DFT results

- Zr$_{6}$ZnGa$_{3}$ (space group Amm2, No. 38): DFT (r2SCAN) cell volume per atom 19.9 Å³ per atom
- Y$_{3}$Pt$_{2}$Ga$_{9}$ (space group Immm, No. 71): DFT (r2SCAN) mass per unit volume 8.33 g/cm3, crystal binding energy relative to isolated atoms 4.28 eV per atom, total DOS at the Fermi energy 0.28 per eV per atom